Calculated properties

| Crystal | Case | Method | Remark | Result |
|---|---|---|---|---|
| amorphous Ta2O5 with 4.7 OH per nm² | reaction O-H* + Ru(C6H6)(chd) → O-Ru(C6H6)(chd·H)* (Ru(C6H6)(chd) = (benzene)(1,3-cyclohexadiene)ruthenium), 1.27 nm² cell | optB88-vdW//r2SCAN+rVV10 | not checked against measurements; one patch of a glass that a learned potential made; the path runs on past a lower product; the slab has a lower form | energy of the adsorbed products relative to the separated reactants -0.99 eV |
| clean (0001) surface of cobalt | reaction Ru(tmm)(CO)3 → C7H5O3Ru* + H* (by C-H scission; Ru(tmm)(CO)3 = tricarbonyl(trimethylenemethane)ruthenium) at a full inhibitor layer of 3-hexyne (bound by hexyne → C6H9* + ½ H2; 3.4 per nm²), 1.47 nm² cell | optB88-vdW//r2SCAN+rVV10 | not checked against measurements | energy of the adsorbed products relative to the separated reactants 1.56 eV |
| cyclo[C(CH(CH$_{2}$)(CH$_{3}$))CHCC(CH$_{3}$)(O)CHCH]* → cyclo[C(CH(CH$_{2}$)$_{2}$)CHCC(CH$_{3}$)(O)CHCH]* + H* on Ru(10$\bar{1}$5) | - | rev-vdW-DF2 | not checked against measurements | reaction energy for separately adsorbed reactants and products 0.02 eV |
| amorphous WO3 with 4.1 OH per nm² (a model of tungsten's native oxide) | reaction O-H* + Ru(tmm)(CO)3 → O-Ru(CO)3(tmm·H)* (Ru(tmm)(CO)3 = tricarbonyl(trimethylenemethane)ruthenium) at a full inhibitor layer of (dimethylamino)trimethylsilane (bound by SiMe3(NMe2) + H* → SiC3H9* + C2H7N; 2.7 per nm²), less one molecule per cell,, 1.46 nm² cell | r2SCAN+rVV10 | not checked against measurements; one patch of a glass that a learned potential made | energy of the adsorbed products relative to the separated reactants 0.97 eV |
| low-density amorphous SiO$_{2}$ network | reaction Si-O + H2O → Si-OH + H-O of one molecule with one Si-O bond, at one 1.63 Å bond picked as typical, with the attacked Si bonded to 4 O, and the leaving O to 2 Si at an angle of 136° to the bond | rev-vdW-DF2 on r2SCAN+rVV10 geometries | the same calculation in r2SCAN+rVV10 missed its lab check on reaction energies; the glass is a bond-switching model | energy of reaction from the separated gas molecule and glass, negative when energetically favored 0.39 eV |
| scission of surface-bound CH$_{2}$NH into surface-bound CH$_{2}$ and NH on Mo(321) | - | optB88-vdW//rev-vdW-DF2 | not checked against measurements | reaction energy for separately adsorbed reactants and products -0.76 eV |
| the reaction SiH3I* → SiH3* + I* on Si-terminated C54-TiSi2(111) | - | RPBE//rev-vdW-DF2 | not checked against measurements; a pose with a barely broken bond is lower | reaction energy for separately adsorbed reactants and products -0.45 eV |
| reaction CH3C* → CH3* + C* on Si-terminated ZrSi2(021) (axes c < a < b) | - | rev-vdW-DF2 | not checked against measurements | reaction energy for separately adsorbed reactants and products -0.48 eV |
| H-covered Ge(111) | reaction SnH4(g) + H* → SnH3* + H2(g) (exchange with a surface group; the two bonds swap partners) at a surface Ge atom, 1.25 nm² cell | rev-vdW-DF2//r2SCAN+rVV10 | not checked against measurements; other bonds change too; the product isn't quite the equation's | reaction energy ΔE, separated reactants → separated products 0.14 eV; ΔE$_{rxn}$ from the separated reactants to the adsorbed products, prior to desorption 0.11 eV; energy needed to release the adsorbed product into the gas phase 0.04 eV |
| bare TiN(100) | reaction C2H3O2* + H2O → AcOH + OH* at a full inhibitor layer of acetic acid (bound by AcOH → C2H3O2* + ½ H2; 5.6 per nm²), 1.78 nm² cell | rev-vdW-DF2//r2SCAN+rVV10 | r2SCAN+rVV10 missed its lab check on layers' densities and losses | energy of the adsorbed products relative to the separated reactants 0.58 eV; overall reaction energy, separated reactants to separated products 1.41 eV; energy cost of desorbing the volatile by-product 0.83 eV |
| surface reaction Al(CH$_{3}$)$_{2}$ClF* + TiF$_{3}$* → Ti(CH$_{3}$)F$_{3}$* + Al(CH$_{3}$)ClF* on the Al-terminated γ-TiAl(110) surface | - | r2SCAN+rVV10//rev-vdW-DF2 | this method puts whole depositions too far uphill; the energy of spin polarization is rev-vdW-DF2's; the slab's lower magnetic state isn't used | reaction energy for separately adsorbed reactants and products -0.87 eV |
| otherwise H-terminated Si(001)-(2×1) with a top layer of Ge | reaction SiHCl* → Si* + HCl(g) (elimination from an adsorbed fragment; the group's Cl leaves with one of its own H atoms) bridging the two atoms of one dimer (Ge and Ge), 2.36 nm² cell | r2SCAN+rVV10 | not checked against measurements | reaction energy to the separated products 2.43 eV; reaction energy to the adsorbed products, before desorption 2.33 eV; energy needed to release the adsorbed product into the gas phase 0.11 eV |
| 2×1-reconstructed Si(100) with both atoms of each dimer terminated by one Cl apiece | reaction Cl* + SiH3Me → H* + SiH2MeCl (SiH3Me = methylsilane), 1.18 nm² cell | optB88-vdW//r2SCAN+rVV10 | not checked against measurements | energy of the adsorbed products relative to the separated reactants -0.15 eV; overall reaction energy, separated reactants to separated products -0.07 eV |
| SiHCH$_{3}$* dissociation to CH$_{3}$* and SiH* on the silicon-terminated hexagonal MoSi$_{2}$(10$\bar{1}$1) surface | - | optB88-vdW//rev-vdW-DF2 | not checked against measurements | reaction energy for separately adsorbed reactants and products -0.22 eV |
| the reaction Al(CH3CH(CH2)CH3)F2* → Al(CH3CH(CH2)CH3)F* + F* on Al-terminated Al3Ta(110) | - | rev-vdW-DF2 | this method puts whole depositions too far uphill | reaction energy for separately adsorbed reactants and products 0.73 eV |
| reaction Nb(Cp)* → Nb(cyclo[CCHCHCHCH])* + H* on Si-terminated NbSi2(10-12) | - | r2SCAN+rVV10//rev-vdW-DF2 | this method puts whole depositions too far uphill | reaction energy for separately adsorbed reactants and products 0.12 eV |